Computed values

Compound	Space group	System	Functional	Remark	Result
ZrMoC2(10-14) surface	P63/mmc, No. 194	-	DFT (r2SCAN)	-	work function φ 3.8 eV
Ag14In7Ga6SbO28	P-3, No. 147	-	r2SCANh	-	crystallographic density D_x 7.21 g/cm3
SrCo2Al9	P6/mmm, No. 191	-	DFT (r2SCAN)	-	net spin moment 0.0 Bohr magnetons per atom
CsBaH3	Pnma, No. 62	-	r2SCAN+U ΔSCF, scaled to measurement	-	estimated energy of the first Ce³⁺ 4f–5d absorption band 2.44 eV
AlN	-	H_{i}	r2SCAN, against HSE06's band edges	-	donor level below the CBM 2.40 eV; ionization energy of the deepest defect level, measured from the nearer band edge 2.40 eV; acceptor transition level relative to the valence band maximum 3.20 eV; formation energy of H_i⁺ at the VBM -0.18 eV
Th2N2Te	P-3m1, No. 164	-	hybrid DFT (HSE06)	-	E_f -1.9 eV atom⁻¹
Cu14Hg3Si7Se24	P1, No. 1	-	r2SCANh	-	calculated energy gap including spin-orbit interaction 0.68 eV; crystallographic density D_x 5.71 g/cm3; energy relative to competing phases 49 meV atom⁻¹
T2-MgAl2C2	P-3m1	-	DFT (r2SCAN)	-	calculated E_gap 2.1 eV
AgCu3Al4O8	R-3m, No. 166	-	DFT (r2SCAN)	-	volume 10 A^3/atom
NaIr3GaAl2	P4/nmm, No. 129	-	r2SCAN+rVV10	-	calculated E_gap 0.0 eV
Lu2InSi2(110) surface	Pbam, No. 55	-	DFT (r2SCAN)	-	surface energy σ 0.9 J m⁻²
Li3Ti8B18	P-6m2, No. 187	-	r2SCAN+rVV10	-	area-weighted mean surface energy from the Wulff construction 1.09 J m⁻²; percentage of total facet area from the dominant form in the equilibrium morphology 77 %; flatness of the equilibrium crystal shape 7.88; elongation of the equilibrium crystal shape 1; equilibrium morphology sphericity 0.51; energy of formation for a particle 5 nanometres in size -0.816 eV atom⁻¹
Tl2InAlP4(101) surface	I-4, No. 82	-	r2SCAN+rVV10	may be polar	surface energy σ 1.0 J m⁻²
Sn2SbTe	R3m, No. 160	-	r2SCAN+rVV10	-	crystallographic density D_x 6.54 g/cm3; energy relative to competing phases 50 meV atom⁻¹; cohesive energy 3.16 eV atom⁻¹; total density of states (TDOS) at E_F 0.42 per eV per atom
Ti3B8O6N8	P-3, No. 147	-	hybrid DFT (HSE06)	-	calculated min. direct gap 1.01 eV
Cs8(SH)4(SeH)3F	Pm	(111) surface, another cut	r2SCAN+rVV10	-	surface energy σ 0.2 J m⁻²